Simulation summary

1. bare Ru(0001) surface, reaction [C2H4S2]H* + Ru(EtCp)2 → [C2H4S2]Ru(EtCp)* + EtCpH (Ru(EtCp)2 = bis(ethylcyclopentadienyl)ruthenium) at a full inhibitor layer of 1,2-ethanedithiol (bound by ethanedithiol → C2H5S2* + ½ H2; 3.2 per nm²), 1.57 nm² cell, gas at 10 Pa: transition-state theory on optB88-vdW//r2SCAN+rVV10 (remark: not checked against measurements; with estimated vibrations) lg(k/s⁻¹) for the reaction starting from the adsorbed state, 250 °C -1.7
2. diamond cubic Si (Fd-3m), B migration by the interstitial mechanism, path: the lowest for long-range travel, charge -1: GGA-PBEsol activation energy for migration 0.69 eV
3. lone nickel atom on a free-standing one-layer InSe membrane with one missing Se atom in the top face: rev-vdW-DF2 on r2SCAN+rVV10 geometries (remark: the same calculation in r2SCAN+rVV10 missed its lab check) adsorption energy at the most stable site, relative to the isolated atom (positive = bound) 4.99 eV, energy of the transition state for crossing the sheet, with the free atom as zero -2.99 eV
4. amorphous InGaZnO<sub>4</sub> quenched at 3 K/ps, O atom (bonded to 1 Ga and 2 Zn; to 1 In, 1 Ga and 2 Zn without the defect; 3.30 Å from the defect) at an O vacancy (charge +2; the missing O was bonded to 2 In, 1 Ga and 1 Zn; nearest metals In at 2.3 Å, Zn at 2.4 Å, In at 2.4 Å, Ga at 2.7 Å and Zn at 3.2 Å): HSE06 on r2SCAN geometries (remark: such values missed their lab check; a learned potential made the glass) C_Q(¹⁷O) -5.39 MHz
5. gaseous ScCp2, name: bis(cyclopentadienyl)scandium: ωB97M-V without VV10//ωB97X-D3(BJ) μ 0.31 D
6. monoclinic zirconium(IV) bromide (P2/c): r2SCAN+rVV10//rev-vdW-DF2 (remark: not checked against measurements; has imaginary modes) harmonic formation free energy at 200 °C relative to solid Zr and gaseous Br<sub>2</sub> at 1 bar -1.524 eV atom⁻¹, harmonic formation free energy at 300 °C relative to solid Zr and gaseous Br<sub>2</sub> at 1 bar -1.464 eV atom⁻¹, harmonic formation free energy at 400 °C relative to solid Zr and gaseous Br<sub>2</sub> at 1 bar -1.405 eV atom⁻¹
7. gas-phase electron-impact dissociative ionization GeH<sub>2</sub>(GeH<sub>3</sub>) + e⁻ → GeH<sub>2</sub>⁺ (weakly bound complex) + GeH<sub>3</sub> + 2e⁻: r2SCAN-D4//ωB97X-D3(BJ) (remark: not checked against measurements) thermodynamic energy threshold E<sub>thr</sub> at 0 K 10.97 eV
8. SiBr<sub>3</sub>Cl* → SiBr<sub>2</sub>Cl* + Br* on the Si-terminated Mo<sub>3</sub>Si(110) surface: RPBE//rev-vdW-DF2 (remark: DFT didn't follow the whole path) apparent activation energy relative to the gas-phase reactant 0.63 eV